Q: What does r²SCAN give for a W atom (bonded to 1 H at 1.89 Å, 1 O at 2.33 Å and 6 W at 2.67 to 3.22 Å; bonded to the added H; in the electrode's outer plane) at H on O's site (1.3 Å outside the electrode's outer plane) in a stack of amorphous HfO2 capacitor with W(110) electrodes and 6.2 excess O atoms per nm² (remark: one small model of the interface; the stack has a lower, rebuilt form)?
A: The Bader charge of W (ground state) is 0.25 e.

Q: What does r2SCAN on r2SCAN+rVV10 geometries give for a surface W atom (bonded to 10 W, and to Cl of the adsorbate; level with the adsorbate-free surface's top heavy atom; one of 2 alike) beside reacted SiH3Cl (split into SiH3 (on W) and Cl (on W)) on bare W(110) slab (adsorption density 0.88 nm⁻²) (remark: other products may be lower)?
A: The Bader charge of W (ground state) is 0.15 e, the Bader charge of W (with the core hole, counting its charge) is -0.42 e and the range of the initial-state W 4f7/2 shifts over the like atoms (highest less lowest) is 0.05 eV.

Task: estimate the r²SCAN result for an extra W atom in amorphous Al3O3N (charge 0, mean over cells) (remark: a learned potential made the glass).
Answer: Bader charge of W (at the start of migration) 0.04 e, net spin moment (at the start of migration) 2 μB, distance from W to its nearest atom (at the start of migration) 2.04 Å and strain energy of the glass (at the start of migration) 6.87 eV